- Ag5Au2Zn (space group Pbam): r²SCAN Drude plasma frequency 7.57 eV, Fermi-surface rms average of vF 11.9 ×10⁵ m/s, resistivity–mean free path product (ρλ) 10.7 ×10⁻¹⁶ Ω m², lowest plasma frequency ωp 7.20 eV, ωp,max 8.12 eV, ρλ along the most favorable axis 9.46 ×10⁻¹⁶ Ω m²
- MgPd2Zn10 (space group Fmmm): r²SCAN Drude plasma frequency 5.92 eV, Fermi-surface rms average of vF 8.74 ×10⁵ m/s, resistivity–mean free path product (ρλ) 13.3 ×10⁻¹⁶ Ω m², lowest plasma frequency ωp 5.76 eV, ωp,max 6.08 eV, ρλ along the most favorable axis 12.7 ×10⁻¹⁶ Ω m²